Computed values

When Sn4 cluster adsorbed on clean TiN(100) (lowest-energy isomer identified, without surface reaction) is calculated with r2SCAN+rVV10 (remark: this method missed its lab check), the binding energy per atom against isolated adatoms (positive if bound) is 0.20 eV, the energy to detach one atom as an isolated adatom is 0.24 eV, the binding energy per atom against free atoms (positive if bound) is 3.21 eV and the energy to split into adsorbed clusters of 2 and 2 atoms is 0.03 eV. We ran PBEsol on Mo3 adsorbed on single-layer 1T-SnS2 (lowest-energy isomer identified, without surface reaction) (remark: the same calculation in r2SCAN+rVV10 missed its lab check; a much lower form may have been missed; rests on an intact structure that is metastable against reacting with the surface; the flat form isn't level) and found that its binding energy per atom against isolated adatoms (positive if bound) is -0.20 eV, its energy per atom relative to the bulk metal is 2.31 eV and its binding energy per atom against free atoms (positive if bound) is 4.81 eV.